Calculated properties

SiFCH3* → CH3* + SiF* on TiSi2(021) (C49, Si-term., a < c < b) was studied in harmonic transition-state theory on r²SCAN+rVV10//rev-vdW-DF2 (remark: the same calculation in rev-vdW-DF2 missed its lab check on barriers), where its 200 °C forward rate constant, log10(k/s⁻¹) equals -0.6, its 300 °C forward rate constant, log10(k/s⁻¹) equals 1.6, its 400 °C forward rate constant, log10(k/s⁻¹) equals 3.2 and its log10 of the site-normalized backward rate constant in s⁻¹ at unit coverages, 300 °C equals -2.1.

the conversion of adsorbed CH2C(O)CHCCHC and adsorbed oxygen into adsorbed CHC(O)CHCCHC and adsorbed OH on Ru(0001) was studied in harmonic transition-state theory on RPBE//rev-vdW-DF2, where its base-10 logarithm of the per-site forward rate constant in s⁻¹ at 200 °C and unit coverages equals -6.6, its base-10 logarithm of the per-site forward rate constant in s⁻¹ at 300 °C and unit coverages equals -3.1, its base-10 logarithm of the per-site forward rate constant in s⁻¹ at 400 °C and unit coverages equals -0.7 and its log10 of the site-normalized backward rate constant in s⁻¹ at unit coverages, 300 °C equals 5.0.

Within harmonic transition-state theory on rev-vdW-DF2, the reaction cyclo[C(CCH3)CCHCHCH]* → cyclo[C(CCH2)CCHCHCH]* + H* on Al/Ni-terminated NiAl(110) (remark: this method missed its lab check on barriers) is found to have a 200 °C forward rate constant, log10(k/s⁻¹) of 7.5, a 300 °C forward rate constant, log10(k/s⁻¹) of 8.4, a 400 °C forward rate constant, log10(k/s⁻¹) of 9.1 and a log10 of the site-normalized backward rate constant in s⁻¹ at unit coverages, 300 °C of 7.9.

Within harmonic transition-state theory on RPBE//rev-vdW-DF2, the conversion of adsorbed Ir(CH2CHCH2) and adsorbed oxygen into adsorbed Ir(CH2CCH2) and adsorbed OH on Ir(211) is found to have a base-10 logarithm of the per-site forward rate constant in s⁻¹ at 200 °C and unit coverages of -7.2, a base-10 logarithm of the per-site forward rate constant in s⁻¹ at 300 °C and unit coverages of -3.7, a base-10 logarithm of the per-site forward rate constant in s⁻¹ at 400 °C and unit coverages of -1.2 and a log10 of the site-normalized backward rate constant in s⁻¹ at unit coverages, 300 °C of -1.6.